compound  space group  case  method  E_surf [J/m2]
GaAlSe3  R3m  (11-26) surface  r2SCAN+rVV10  0.55
titanium boride (Ti5B6)  Cmmm  (010) facet  PBEsol  2.28